Simulation summary

Formula & Space group & System & Method & Remark & Result \\
\hline
reaction CH₃CH₂OH* → CH₃CHOH* + H* on Ru(0001) precovered with 2.9 TMM per nm² & - & 1.02 nm² cell, tmm: trimethylenemethane & harmonic transition-state theory on rev-vdW-DF2 & this method missed its lab check on clean surfaces' barriers & log10 of the forward rate constant in s⁻¹ at 200 °C -1.7; log10 of the forward rate constant in s⁻¹ at 300 °C 0.4; log10 of the forward rate constant in s⁻¹ at 400 °C 1.9; log10 kb (s⁻¹ per site, unit coverages) at 300 °C 5.8; base-10 logarithm of the reaction probability per incident gas molecule at 300 °C, if not blocked by the layer -12.6 \\
Al₂Pt & Fm3̄m, no. 225 & unsupported (100) film with a thickness of 0.49 nm, made, 3 atomic layers, symmetric Al termination & PBEsol on rescaled r²SCAN geometries & - & density of states at the Fermi level 0.323 states/(eV atom) \\
BiSbTe₃ & P2/m, no. 10 & Ptᵢ defect, alloy with ordered site occupancies & r²SCAN+rVV10 & - & net atomic charge of Pt from Bader analysis, defect charge state 0 -0.54 e \\
one H2O molecule on free-standing graphene with a divacancy whose 4 rim atoms are replaced by N & - & - & RPBE-D3(0) on r²SCAN+rVV10 geometries & r2SCAN+rVV10 missed its lab check on the few such cases measured; one such state, which may not be the lowest & energy of the dissociatively chemisorbed state relative to the isolated molecule and sheet 0.060 eV \\
indium zinc oxide (amorphous, 1 In per 1 Zn) & - & Zn atom (bonded to 4 O; to 5 O without the defect; 2.21 Å from the defect) at an O vacancy (charge +2; the missing O was bonded to 3 In and 1 Zn; nearest metals In at 2.0 Å, Zn at 2.2 Å, In at 2.4 Å, In at 2.5 Å and In at 3.5 Å) & LAK on r²SCAN geometries & such values missed their lab check; a learned potential made the glass & C_Q (e²qQ/h) of ⁶⁷Zn 21.3 MHz \\
hydroxylated β-Ga₂O₃(010) with 5.8 terminal and 5.8 bridging OH/nm² & - & reaction O-H* + Ga(NEt2)3 → O-Ga(NEt2)2* + HNEt2 (first ligand exchange), periodic surface cell, 1.37 nm² & rev-vdW-DF2//r²SCAN+rVV10 & not checked against measurements & adsorption energy before reaction (negative if bound) -1.50 eV; ΔE_rxn from the separated reactants to the separated products, at the most favourable site found -1.58 eV; reaction energy to the adsorbed product state, referenced to the separated reactants, before desorption -1.45 eV \\
gaseous MnCp(CO)(NCMe) & - & name: (acetonitrile)(carbonyl)(cyclopentadienyl)manganese & ωB97M-V//ωB97X-D3(BJ) & a ground state's spin is unsure; spin-contaminated & Mn-centred 3d character of the orbital holding the additional electron in the structurally rearranged anion 42 %; C-centred 2p character of the orbital holding the additional electron in the structurally rearranged anion 36 %; O-centred 2p character of the orbital holding the additional electron in the structurally rearranged anion 17 %; RMS orbital radius r_rms of the additional electron in the rearranged negative ion 1.6 Å \\
anatase TiO2 (I41/amd) with Ta on 1.56% of the Ti sites (4.6×10²⁰ cm⁻³) & - & periodic array of neutral dopants, at the undoped r2SCAN lattice, no spin-orbit coupling & TASK on r²SCAN geometries & the same calculation in HSE06 missed its lab check & free-carrier optical mass for light polarised along c (rigid-band host, equal electron concentration) 5.26 m_e; optical effective mass for E ⊥ c (pure host, rigid bands, equal electron count) 0.570 m_e \\
θ-Al₂O₃ & - & Hᵢ–Si_Al complex, charge +1, spin 1/2, on the Al site with 4 O at a mean 1.77 Å, about C1 symmetry, nucleus: O with 1 Si at 1.66 Å and 2 Al at 1.81 to 1.91 Å, 2.47 Å from the atom with the most spin & HSE06 & this charge is never the stable one & ¹⁷O isotropic hyperfine coupling constant -40.3 MHz; ¹⁷O dipolar hyperfine coupling T (A∥ = a_iso + 2T) -8.52 MHz; ¹⁷O quadrupole coupling constant 4.67 MHz; nuclear quadrupole coupling asymmetry η 0.66; integrated spin magnetization in the atom's Voronoi volume 0.051 electrons; spin-up minus spin-down s occupation in the atom's PAW sphere 0.005 electrons \\
bimolecular gas-phase abstraction step CH₃ + RuCl₄ → CH₃Cl + RuCl₃ & - & - & PBE0-D3(BJ)//ωB97X-D3(BJ) & the same calculation in ωB97M-V missed its lab check on transition metals' reaction enthalpies; a ground state's spin is unsure & molar reaction enthalpy ΔrH at T = 298 K -112.6 kJ/mol \\
CHC(CF₃)(O)O* on Ir(100) & - & - & optB88-vdW//rev-vdW-DF2 & the same calculation in rev-vdW-DF2 missed its lab check & ΔE_form (ref. CH₄(g), H₂O(g), HF(g), H₂(g)) 4.82 eV \\
m-HfO₂ (1̄11) slab in vacuum (P21/c, 6 cation layers) & - & unpassivated, 44 Å² cell containing 2 Gd_Hf and 1 oxygen vacancy, dopants in the second cation layer from the surface & LDA on r²SCAN+rVV10 geometries & the same calculation in r2SCAN+rVV10 missed its lab check; includes a move of the O vacancy to the surface & E_seg relative to the slab center (negative favors segregation) -0.590 eV per Gd \\
ZrHfO₄ & Pc, no. 7 & Mg_Hf–F_O complex, polar orthorhombic phase, Hf and Zr in alternate (001) planes, charge 0, spin 1/2, on the O site with 1 Hf and 2 Zr at a mean 2.11 Å, about C1 symmetry, nucleus: F with 2 Zr at 2.11 to 2.25 Å and 1 Mg at 2.28 Å, part of the defect, 3.03 Å from the atom with the most spin & PBEsol on HSE06 geometries & this charge is never the stable one; in a test radical the isotropic part was over 25% off the all-electron value & isotropic part of the fluorine-19 hyperfine coupling -2.58 MHz; anisotropic ¹⁹F hyperfine constant b (A∥ = a + 2b) 3.72 MHz \\
H_i near the Al₂O₃/Al₀.₂₅Ga₀.₇₅N(0001) interface & - & 2.4 Å into the Al0.25Ga0.75N from interface 2, the N face, (000-1), of Al0.25Ga0.75N against Al2O3, bonded to 1 N at charge +1, bonded to 2 Al + 1 Ga at charge -1 & HSE06 & one site in one model; this method missed its lab check & isotropic hyperfine coupling constant A_iso of the 1H nucleus with the most spin density, charge state 0 1154.2 MHz \\
Re_2 cluster supported on a WS₂ monolayer & - & minimum-energy piled-up or vertical arrangement & r²SCAN+rVV10 & - & min. d(Re–Re), intracluster 2.17 Å; d_min(S_surf) 2.32 Å; total Bader charge of the cluster 0.53 e; ms of the cluster (Hirshfeld, net) 2.1 Bohr magnetons; cluster/support interaction energy with the isolated cluster kept at its adsorbed geometry (positive for attraction) 2.69 eV \\
amorphous indium gallium zinc oxide with an atomic ratio of In:Ga:Zn = 1:3:6 & - & Ga atom (bonded to 4 O; 3.97 Å from the defect) at an O vacancy with one H 2.9 Å away (charge -1; as H on metal; the missing O was bonded to 1 Ga and 2 Zn; the metals nearest to the vacant site are Ga at 1.5 Å, Zn at 1.7 Å, Zn at 1.8 Å, Zn at 2.7 Å and Ga at 3.3 Å) & HSE06 on r²SCAN geometries & such values missed their lab check; a learned potential made the glass; metals trap two of the electrons, and in HSE06 such forms are almost never as stable as charge +1 & quadrupole interaction constant C_Q of the ⁷¹Ga nucleus -17.6 MHz \\
aqueous Si–N hydrolysis of the SiF₃-N(SiH₃)₂ cluster model of SiN_x with water as the attacking species & - & associative reaction in pure water with 4 more waters included explicitly & r²SCAN-D4/SMD//B3LYP-D4 & this method missed its lab check; the change with temperature is unreliable; ωB97M-V's Si-N barriers are far below those from measured etch rates & log10 of the reaction rate per bond in 1/s from the Eyring equation for pure water at 80 °C 6.9; log10 of the reaction rate per bond in 1/s from the Eyring equation for pure water at 160 °C 6.4 \\
Si(111), with one OH on each top Si atom, after replacing 7.8 OH per nm² by Cl & - & removal of one surface atom as SiCl(g), 1.15 nm² cell & rev-vdW-DF2//r²SCAN+rVV10 & not checked against measurements; an upper bound & ΔE_removal at the most favorable site found, with any ligands drawn from the surface 5.66 eV \\
m-HfO₂ & - & Sn_Hf–C_O complex, O sublattice position coordinated by 3 Hf atoms, mean separation 2.08 Å, total spin magnetization 0 μB (charge state +2), 1 μB (charge state +1), metastable state of the +1 defect & HISS & it has rearranged away from the named sites; one charge is never the lowest (negative U); such values missed their lab check & reorganisation energy λ for q = +2, starting at the q = +1 equilibrium geometry 1.32 eV; HR factor, q = +2, starting at the q = +1 geometry 43; effective mode energy in charge state +2, one-dimensional +2/+1 configuration coordinate 26 meV; reorganisation energy λ for q = +1, starting at the q = +2 equilibrium geometry 0.99 eV; HR factor, q = +1, starting at the q = +2 geometry 38; effective mode energy in charge state +1, one-dimensional +2/+1 configuration coordinate 20 meV \\
amorphous-phase ZnSnO₃ & - & reaction Zn-O + H2 → Zn-H + H-O of one molecule with one Zn-O bond, reacting bond 1.88 Å, picked for a low product, attacked Zn CN(O) = 4, leaving O CN(Zn) = 3, angles to the bond 97°/101°, in the product & r²SCAN+rVV10 & a learned potential made the glass; other bonds change too; reducing the cations instead may be far more favourable; the molecule falls apart with no barrier & Bader charge on the attacked Zn atom 1.17 e; q_Bader(leaving O) -1.29 e; atoms-in-molecules (AIM) net charge of the molecule's attacking hydrogen -0.38 e; Bader charge on the transferred H atom 0.58 e \\
Sc/P co-substituted Pca2₁ Hf₀.₅Zr₀.₅O₂ (Sc on 3.12% of cation sites, P on 3.12% of cation sites) & - & zero external stress, single Hf₁₅Zr₁₅ScPO₆₄ SQS cell, concerted ferroelectric switching via tetragonal geometry & r2SCAN & the same calculation in r2SCAN+rVV10 missed its lab check; the tetragonal structure is distorted; real films switch at far lower fields & intrinsic coercive field from the maximum slope of the switching path, forward 49.6 MV/cm; intrinsic Ec from the steepest slope of the path (backward) 34.6 MV/cm \\
hydroxylated α-cristobalite SiO₂(101) (single silanols, 4.9 OH/nm²) & - & band of the O-H stretch of hydrogen-bonded OH bonded to Si (the 3rd highest in wavenumber of 4 such; one mode per cell) at the reacting site before the step Si-O-H* + HfCl4 → Si-O-HfCl3* + HCl (earlier: SiCl4 binds at O-H and loses Cl as HCl, then H2O replaces the grafted group's Cl with OH, releasing HCl (three times)), supercell cross-section 1.6 nm² & r²SCAN+rVV10 & - & mean internuclear distance r of the bonds taking part in the stretch 0.978 Å; k∥ (Cartesian, interatomic, along the bond) 41.7 eV/Å²; H-bond contact distance between H and O 1.86 Å \\
the gas-phase protolysis WO2Cl2 + PH3 → WO2(PH2)Cl + HCl & - & - & ωB97X-D3(BJ) & - & r(W–P) for the bond formed in the first product 2.44 Å; Mayer bond order of the new W-P bond in the first product 1.06; q_W (Hirshfeld, product 1) 0.71 e; r_H–Cl (new bond in product 2) 1.28 Å; Mayer's bond order for the new hydrogen-chlorine bond in the second-listed product 0.99 \\
amorphous In-Zn oxide (In:Zn = 2:1) & - & Zn atom (bonded to 4 O at 1.94 to 2.01 Å), defect-free, quenched sample 3 & r2SCAN & such values missed their lab check; a learned potential made the glass & C_Q (e²qQ/h) of ⁶⁷Zn 7.4 MHz; asymmetry parameter of the nuclear quadrupole interaction 0.69 \\
InSb & F-43m & (111) surface, 18.9 Å slab, with a stepped cut in a cell of 9.27 × 9.27 Å at 60°, on one of the slab's two faces, for the Sb atom 1.47 Å below the outermost atom & r2SCAN & may depend on the slab's thickness & Bader charge -0.55 e; minimum Sb-In distance 2.882 Å \\
Si adatom on the mixed Mo–Si termination of C11b MoSi₂(103) & - & bulk-truncated surface & RPBE & the same calculation in r2SCAN missed its lab check on pure metals' adatoms; this ideal face wouldn't be stable in equilibrium & migration barrier along [010] 0.52 eV; diffusion barrier along [010] measured from the lowest-energy metastable state on the pathway 0.28 eV; energy barrier to migration at right angles to [010] 0.91 eV \\
bare Pt(111) & - & C atom (bonded to 3 H and C) of intact adsorbed acetic acid, coverage 0.94 per nm² & r²SCAN ΔSCF on r²SCAN+rVV10 geometries & the hole is probably overscreened in this small cell; a charge-transfer final state, so the main line may lie higher & EB(C 1s) (EF = 0, calibrated to one experimental line) 285.51 eV \\
gaseous RhHBrCl3 & - & - & PBE0-D3(BJ)//ωB97X-D3(BJ) & the singlet is spin-contaminated, so the true gap may be twice this; a species has a lower, rearranged form & singlet–triplet energy difference (singlet minus triplet) 5.0 kJ/mol \\
hexagonal La₂O₃ & - & Ge_La defect, spin-polarized, total moment 1 μB at charge state 0 and 0 μB at charge state -1, not the lowest-energy structure but a metastable one at charge state 0 & HISS & one charge is never the lowest (negative U); such values missed their lab check & emission linewidth at 0 K for electron capture by the 0 charge state 0.56 eV \\
monoclinic (P21/c) HfO2 with Lu on 6.25% of the cation sites and compensating vacancies on 1.56% of the O sites & - & clamped to the polar phase's (001) plane at -2% biaxial strain, in its own lowest orientation, one quasi-random Hf30Lu2O63 cell & r²SCAN+rVV10 & - & mean Born effective charge on Lu atoms 3.81 e; mean Born effective charge on Hf atoms 5.12 e; mean Born effective charge on O atoms -2.56 e \\
wurtzite AlN & - & Va_N–Zn_Al complex, charge +1, spin 1/2, about Cs symmetry, nucleus: Zn with 3 N at 1.95 to 1.97 Å, part of the defect, 3.38 Å from the atom with the most spin & PBEsol on HSE06 geometries & - & CQ(⁶⁷Zn) 59.4 MHz; integrated spin magnetization in the atom's Voronoi volume 0.122 electrons \\
amorphous indium gallium zinc oxide with an atomic ratio of In:Ga:Zn = 2:3:1 & - & O atom (bonded to 2 In and 1 Ga; to 3 In and 1 Ga without the defect; 3.43 Å from the defect) at interstitial H (charge -1; as a hydroxyl; nearest metals In at 2.6 Å, Ga at 2.6 Å, In at 2.7 Å, Ga at 2.8 Å and In at 2.8 Å) & HSE06 on r²SCAN geometries & such values missed their lab check; a learned potential made the glass; metals trap two of the electrons, and in HSE06 such forms are almost never as stable as charge +1; includes a lasting rearrangement of the glass & nuclear quadrupole coupling constant C_Q of ¹⁷O 5.33 MHz \\